Calculated properties

1. alpha-Al2O3, Cr-on-Al substitution, charge +2, spin 1/2, about C1 symmetry, nucleus: Cr with 6 O at 1.68 to 1.98 Å, part of the defect and with the most spin: HSE06 (remark: not checked against measurements) chromium-53 nuclear quadrupole coupling constant (NQCC) -29.7 MHz, EFG asymmetry parameter η 0.17
2. Pca2₁ HfO2 with 6.25% Gd on cation sites, compensated by vacancies on 1.56% of O sites, (001) film at +2% biaxial strain, one quasi-random Hf30Gd2O63 cell, uniform polarization reversal with the polar and spacer layers swapping roles: r²SCAN+rVV10 (remark: not checked against measurements; the path passes a structure below both polar states; probably an upper bound) ferroelectric switching energy barrier 20.0 meV per formula unit
3. surface reaction HCOOH(ads) → HCO(ads) + OH(ads) on CH2CHCHCH2-covered Mo(110) (1.8 CH2CHCHCH2 per nm²), 1.12 nm² cell: RPBE//rev-vdW-DF2 (remark: the layer has a lower arrangement that the search missed; any barrier to entering the layer is left out) energy of the activated complex relative to the reactant in the gas phase -0.36 eV
4. gas-phase conversion of Ta(CH3)3Cl2 to Ta(CH3)2Cl2I via protonolysis by HI with release of CH4: ωB97M-V//ωB97X-D3(BJ) quantum tunnelling correction factor at 100 °C from the Eckart model for the highest transition state 1, quantum tunnelling correction factor at 200 °C from the Eckart model for the highest transition state 1, quantum tunnelling correction factor at 300 °C from the Eckart model for the highest transition state 1, quantum tunnelling correction factor at 400 °C from the Eckart model for the highest transition state 1
5. layered hexagonal (held flat) AlN with Mg on 25% of the cation sites and Zr on 25% of the cation sites, with the dopants filling adjacent basal planes in turn, stress-free, Al24Mg12Zr12N48 cell: LDA (remark: not checked against measurements) cell length a 3.522 Å, unit-cell parameter c 4.224 Å
6. In2O3 in the amorphous state, O atom (bonded to 4 In; 2.43 Å from the defect) at an O vacancy (charge +2; the missing O was bonded to 3 In; nearest metals In at 2.3 Å, In at 2.3 Å, In at 2.6 Å, In at 3.0 Å and In at 3.5 Å): r2SCAN (remark: such values missed their lab check; a learned potential made the glass; includes a lasting rearrangement of the glass) C_Q (e²qQ/h) of ¹⁷O -3.30 MHz, EFG asymmetry parameter η 0.41
7. F-terminated wurtzite ZnO(10-10) with 11.9 F/nm², ligand transfer F* + SiH2Cl2 → Cl* + SiH2FCl, which hands Cl to a top Zn atom (originally bonded to 4 F and 1 O), 1.34 nm² cell: r²SCAN+rVV10 (remark: the surface is metastable, as it has a lower form) transition-state Bader charge of the reacting Zn atom 1.42 e, transition-state Bader charge of the reacting F atom -0.86 e, transition-state Bader charge of the reacting Si atom 2.93 e, transition-state Bader charge of the reacting Cl atom -0.68 e
8. sinoite (Si2N2O), Sb-on-Si substitution, net spin 1 μB at charge -2 and 0 μB at charge -3, in a metastable form at charge -3: r2SCAN (remark: one charge is never the lowest (negative U); the same atoms are lower as another defect; this method missed its lab check) ε(−3/−2) − Ev 4.94 eV, Ec − ε(−3/−2) 0.69 eV
9. periodic stack of TiO2 and SnO2 (100) layers sharing one rutile lattice, 7 and 1 cation planes in turn, stress-free, space group P2/m: DD-PBE0 on r²SCAN+rVV10 geometries (remark: not checked against measurements; the rutile cell can't hold a distortion that may lower it) calculated band gap 3.10 eV
10. otherwise H-covered 3C-SiC(001)-2×1, reaction SiCl2(g) + CH3* → CH2(SiHCl2)* (insertion in a surface bond) at a surface Si atom, a neighbouring Si bears H, 1.52 nm² cell: transition-state theory on HSE06-D3(BJ)//r²SCAN+rVV10 (remark: not checked against measurements) log10 r (r in s⁻¹ per free site), from the gas phase at 1 Torr and 1100 °C -3.5, log10 r (r in s⁻¹ per free site), from the gas phase at 1 Torr and 1350 °C -2.6, log10 r (r in s⁻¹ per free site), from the gas phase at 1 Torr and 1600 °C -1.9, log10[k(1100 °C)/s⁻¹], starting from the adsorbed state 5.2, log10[k(1350 °C)/s⁻¹], starting from the adsorbed state 6.4, log10[k(1600 °C)/s⁻¹], starting from the adsorbed state 7.2
11. clean Ru(10-10) surface after uptake of 8.7 Br atoms/nm², removal of one surface atom as Ru(g), 0.92 nm² cell: r²SCAN+rVV10 (remark: not checked against measurements; an upper bound; its electronic state is in doubt; r2SCAN+rVV10's magnetism here may be an artefact) E_rem, lowest value among the sites found, any ligands sourced from the surface 7.39 eV
12. amorphous multicomponent oxide with In, Ga and Zn cations in a mole ratio of 1:1:4, O atom (bonded to 2 In and 2 Zn; 2.76 Å from the defect) (the higher in shift of 2 such) at an O vacancy holding two H (charge 0; as two H on metals; the missing O was bonded to 2 In and 2 Zn; nearest metals In at 2.0 Å, Zn at 2.1 Å, Zn at 2.2 Å, In at 2.9 Å and Ga at 3.1 Å): r2SCAN (remark: not checked against measurements; a learned potential made the glass; with the core hole its sign may differ) O 1s binding energy shift without final-state effects, relative to the O average in the defect-free film -0.04 eV, O 1s binding energy shift in the initial-state approximation, relative to the same atom without the defect -0.04 eV
13. reaction Rh(acac)(cod)* → Rh(cyclo[CCH2CH2CHCHCH2CH2CH])(acac)* + H* on Rh(211) precovered with 5.6 Al per nm², 1.78 nm² cell, acac: acetylacetonate, cod: 1,5-cyclooctadiene: harmonic transition-state theory on r²SCAN+rVV10//rev-vdW-DF2 (remark: the same calculation in rev-vdW-DF2 missed its lab check on clean surfaces' barriers; the slab's lower magnetic state isn't used; may be too fast, as any rise to the separated fragments isn't counted) log₁₀ of the surface reaction probability per collision from the gas phase at 300 °C 0.0
14. BaTiO3-based perovskite alloy with 2 La on the Ba sublattice and 2 Sc on the Ti sublattice per 8 formula units, one quasi-random cell, stress-free, space group Cm, pseudocubic axes a ≤ b ≤ c: LDA (remark: not checked against measurements) a-axis length 3.953 Å, lattice parameter b 3.965 Å, c-axis length 3.965 Å, cell volume divided by the number of formula units 62.13 Å3, mean interoctahedral B–X–B bond angle 172.4 degrees, largest departure of a unit-cell angle from 90° 0.3 degrees
15. Zr-on-Si substitution near the interface between an orthorhombic Hf0.5Zr0.5O2(100) overlayer and amorphous SiO2, 1.1 Å into the amorphous SiO2 from interface 1, at a site bonded to 4 O: HISS (remark: one site in one model; involves a charge at which the stack's own anions bond to each other; the same calculation in HSE06 missed its lab check) position of the +2/0 level above the valence-band top of orthorhombic Hf0.5Zr0.5O2 1.85 eV
16. monoclinic Ga2O3, Ca-on-Ga substitution next to a C-on-O substitution, in its lowest form at each charge: DD-r²SCAN (remark: the pair may not be bound; the supercell may bias an open shell's anisotropy; not checked against measurements) lowest principal value of the force dipole tensor at defect charge q = -2, Fermi level at the top of the valence band (positive when it dilates the crystal) 23.1 eV, intermediate principal double-force moment of the defect (elastic dipole, positive = expansive), charge -2, Fermi level at the top of the valence band 27.3 eV, largest principal value of the elastic dipole tensor in charge state -2 with the Fermi level at the VBM (positive for lattice expansion) 30.1 eV